DFT results

formula  system  theory  remark  result
bilayer of GaSe-type GaInS2 (S-In-Ga-S from the bottom) on HfSe2 in AbC BccB stacking  site order bottom to top, uppercase = anion, coherently strained layers  r2SCAN+rVV10  not checked against measurements  valence band edge Ev at the zone centre relative to the vacuum above the top surface -5.505 eV; fraction of the VBM probability density in layer 1 from the bottom 100 %; fraction of the VBM probability density in layer 2 from the bottom 0.00 %; E_CBM at M w.r.t. the vacuum above the top surface -4.653 eV; proportion of the conduction-band-edge state localised in layer 1 from the bottom 99 %; proportion of the conduction-band-edge state localised in layer 2 from the bottom 1 %
a bilayer of MoSSe (Se-Mo-S from the bottom) on MoSSe (S-Mo-Se from the bottom) in AbA BcB stacking  under a vertical pressure of 4 GPa, sites lettered from the bottom, anions in capitals  optB86b-vdW  not checked against measurements  VB edge position relative to E_vac on the upper side -5.868 eV; energy of the conduction band bottom with the top-side vacuum level set to zero -4.778 eV
polar α-In₂Se₃-type monolayer Ga₂S₃ carrying a H-WTe₂ monolayer on top  1×1 on 1×1 cells, the polar layer strained to fit, the polar layer's dipole towards H-WTe2, which lies on its fourfold side  HSE06 on r2SCAN+rVV10 geometries  not checked against measurements  E_VBM(K) − E_vac (top side) -5.007 eV; fraction of the VBM probability density in layer 1 from the bottom 0.00 %; fraction of the VBM probability density in layer 2 from the bottom 100 %; E_CBM(K) − E_vac (top side) -3.528 eV; proportion of the conduction-band-edge state localised in layer 1 from the bottom 0.00 %; proportion of the conduction-band-edge state localised in layer 2 from the bottom 100 %
bilayer of α-In2Se3-type In2Te3 (fourfold side down) in AbBcA CaAbC stacking  stacking written from the bottom layer up, anion sites capitalized  rev-vdW-DF2  not checked against measurements; rough, as the gap is nearly or fully closed; a layer's own planes slip at some shifts, so it may keep its form only by symmetry  VB edge position relative to E_vac on the upper side -5.637 eV; energy of the conduction band bottom with the top-side vacuum level set to zero -5.607 eV
parallel bilayer of CdI₂-type ZnBr₂ on PtSe₂, strained to a common lattice, AbC BcA stacked  site order bottom to top, uppercase = anion, coherently strained layers  HSE06 on r2SCAN+rVV10 geometries  not checked against measurements  valence band edge Ev at the zone centre relative to the vacuum above the top surface -6.000 eV; fraction of the VBM probability density in layer 1 from the bottom 100 %; fraction of the VBM probability density in layer 2 from the bottom 0.00 %; energy of the conduction band bottom at 0.44 of the Γ-to-M distance, measured from the vacuum level above -4.042 eV; proportion of the conduction-band-edge state localised in layer 1 from the bottom 98 %; proportion of the conduction-band-edge state localised in layer 2 from the bottom 2 %
two GaSe-type Ga₂SeTe layers, Te-Ga-Ga-Se (from the bottom) on Se-Ga-Ga-Te (from the bottom), AbbA BaaB stacked  stacking written from the bottom layer up, anion sites capitalized  rev-vdW-DF2 with spin-orbit coupling  not checked against measurements  valence band edge Ev at the zone centre relative to the vacuum above the top surface -5.305 eV; fraction of the VBM probability density in layer 1 from the bottom 50 %; fraction of the VBM probability density in layer 2 from the bottom 50 %; EC(Γ) − E_vac,top -4.621 eV; proportion of the conduction-band-edge state localised in layer 1 from the bottom 50 %; proportion of the conduction-band-edge state localised in layer 2 from the bottom 50 %
In₂SSe (GaSe structure) bilayer, AbbA CbbC, layers ordered S-In-In-Se then Se-In-In-S going up  stacking written from the bottom layer up, anion sites capitalized  rev-vdW-DF2 with spin-orbit coupling  not checked against measurements  energy of the top of the valence band measured from the vacuum level on the upper side, at 0.22 of the distance from Γ to K -6.129 eV; fraction of the VBM probability density in layer 1 from the bottom 50 %; fraction of the VBM probability density in layer 2 from the bottom 50 %; EC(Γ) − E_vac,top -5.103 eV; proportion of the conduction-band-edge state localised in layer 1 from the bottom 50 %; proportion of the conduction-band-edge state localised in layer 2 from the bottom 50 %
a bilayer of boron phosphide on WSSe (Se-W-S from the bottom) in AbA Ba stacking  sites lettered from the bottom, anions in capitals, strained to a common lattice  rev-vdW-DF2 with spin-orbit coupling  not checked against measurements  E_VBM(K) − E_vac (top side) -5.349 eV; fraction of the VBM probability density in layer 1 from the bottom 2 %; fraction of the VBM probability density in layer 2 from the bottom 98 %; E_CBM(K) − E_vac (top side) -4.382 eV; proportion of the conduction-band-edge state localised in layer 1 from the bottom 8 %; proportion of the conduction-band-edge state localised in layer 2 from the bottom 92 %
bilayer of GaSe-type GaInS2 (S-In-Ga-S from the bottom) on ZrS2 in AbC BccB stacking  site order bottom to top, uppercase = anion, coherently strained layers  LDA  not checked against measurements  VB edge position relative to E_vac on the upper side -6.129 eV; energy of the conduction band bottom with the top-side vacuum level set to zero -5.121 eV
a parallel bilayer of CdI2-type ZnBr2 on SnS2 in AbC BcA stacking  sites lettered from the bottom, anions in capitals, strained to a common lattice  rev-vdW-DF2 with spin-orbit coupling  not checked against measurements  Ev relative to the top-surface vacuum level (maximum at k = 0.28 × ΓM from Γ) -6.887 eV; fraction of the VBM probability density in layer 1 from the bottom 93 %; fraction of the VBM probability density in layer 2 from the bottom 7 %; E_CBM at M w.r.t. the vacuum above the top surface -5.419 eV; proportion of the conduction-band-edge state localised in layer 1 from the bottom 98 %; proportion of the conduction-band-edge state localised in layer 2 from the bottom 2 %
antiparallel bilayer of GaSe-type AlS on GaS in AbbA BaaB stacking  site order bottom to top, uppercase = anion, coherently strained layers  LDA  not checked against measurements  VB edge position relative to E_vac on the upper side -6.133 eV; energy of the conduction band bottom with the top-side vacuum level set to zero -4.424 eV
AbBcA BaCcB configuration of double-layer In₂S₃ (α-In₂Se₃ structure type, outer cations tetrahedral, inner cations octahedral)  under -4% biaxial strain, stacking listed bottom to top, anions in uppercase  LDA  not checked against measurements; a layer's own planes slip at some shifts, so it may keep its form only by symmetry  VB edge position relative to E_vac on the upper side -5.251 eV; energy of the conduction band bottom with the top-side vacuum level set to zero -4.308 eV